| compound | space group | case | theory | result |
|---|---|---|---|---|
| BaCa8Pd | No. 162 | - | r2SCAN | bulk modulus 17 GPa |
| BeBCN3 | No. 176 | (0001) slab | r2SCAN | γ_surf 0.06 J m-2 |
| Na4Pd2O | No. 15 | - | PBEsol | phonon-limited electrical resistivity at room temperature in the lowest-resistivity direction 20.96 micro-ohm cm; ratio of the largest to the smallest principal resistivity 3.58; phonon contribution to the electrical resistivity at 77 K (Ziman formula) 5.19 micro-ohm cm; phonon-limited TCR at room temperature 0.356 % per K; electron mean free time in the Drude model at room temperature 36.7 fs; PBEsol plasma energy 2.18 eV |
| ZnAu2O2 | No. 92 | - | r2SCAN | enthalpy of formation -0.57 eV per atom |